With r2SCAN with HSE06 band edges, we obtain for Pt at an interstitial site in zincblende BP [F-43m] (at the chemical-potential limit giving the lowest formation energy, Δμ(Pt) = -0.97 eV (elemental reference)) (remark: a lower state may be missing; an unsure finite-size correction; not checked against measurements) a formation energy (charge +2, Fermi level at VBM) of 6.92 eV.

Calculations on Cu at an interstitial site in α-MoO3 [Pnma] (at the chemical-potential limit giving the lowest formation energy, Δμ(Cu) = -0.31 eV (elemental reference)) with r2SCAN+rVV10 with HSE06 band edges (remark: a lower state may be missing; not checked against measurements) yield a formation energy (charge +3, Fermi level at VBM) of -4.08 eV, a formation energy (charge +2, Fermi level at VBM) of -3.62 eV, a formation energy (charge +1, Fermi level at VBM) of -1.77 eV, a formation energy (charge 0, Fermi level at VBM) of 1.38 eV and an energy of defect formation with the Fermi level at the gap centre of -0.37 eV.

Calculations on Hf-site Ca in hafnium zirconium oxide HfZrO4 [P-1] (ordered alloy, under the most favorable growth conditions for the defect, Δμ_Ca = -5.74 eV and Δμ_Hf = -9.21 eV relative to the elemental phases) with r2SCAN with HSE06 band edges + a polaron self-interaction correction (remark: not checked against measurements) yield a formation energy (charge -1, Fermi level at VBM) of 4.52 eV.

With r2SCAN with HSE06 band edges, we obtain for Zr-site Bi in orthorhombic PbZrO3 (optimal growth conditions for doping, Bi at -1.56 eV and Zr at -9.04 eV on a chemical-potential scale where the pure elements are 0) (remark: not checked against measurements) a formation energy (charge -1, Fermi level at VBM) of 2.33 eV, a formation energy (charge -2, Fermi level at VBM) of 6.12 eV, a formation energy (charge -3, Fermi level at VBM) of 9.40 eV and an energy of defect formation with the Fermi level at the gap centre of 0.40 eV.

Calculations on Bi-site Co in rhombohedral Bi2Te3 [R-3m] (optimal growth conditions for doping, Co at 0 eV and Bi at -0.21 eV on a chemical-potential scale where the pure elements are 0) with r2SCAN+rVV10 with HSE06 band edges (remark: the defect may not keep this charge in a larger cell; not checked against measurements) yield a formation energy (charge +2, Fermi level at VBM) of 1.90 eV and a formation energy (charge +1, Fermi level at VBM) of 1.69 eV.

Calculations on Pb on Dy's site in Dy2O3 [Ia-3] (on the 8a site with 6 O neighbours at a mean 2.28 Å, in the growth that favours it most, with chemical potentials relative to the elements of -1.39 eV for Pb and -7.83 eV for Dy) with r2SCAN with HSE06 band edges (remark: the defect may not keep this charge in a larger cell; the guest's 4f shell is frozen; not checked against measurements) yield a formation energy (charge -3, Fermi level at VBM) of 14.39 eV.